Q: What does G0W0@r2SCAN give for MgGeP2 [I-42d] (start: r²SCAN, carriers: electrons)?
A: The smallest principal electron effective mass (G₀W₀) is 0.35 mₑ, the largest principal electron effective mass (G₀W₀) is 0.44 mₑ, the DOS mass of electrons m_de from G0W0 quasiparticle bands is 0.40 mₑ, the assured G0W0 electron DOS effective mass is 0.37 mₑ, the N_v*K* (electrons, G_0W_0) is 1.1 and the assured electron complexity factor (G0W0) is 1.

Task: estimate the G0W0@r2SCAN result for In4SnTe7 [Pc] (start: r²SCAN, carriers: electrons).
Answer: smallest principal electron effective mass (G₀W₀) 0.23 mₑ, largest principal electron effective mass (G₀W₀) 1.10 mₑ, assured G0W0 electron DOS effective mass 0.36 mₑ, N_v*K* (electrons, G_0W_0) 1.4 and assured electron complexity factor (G0W0) 1.3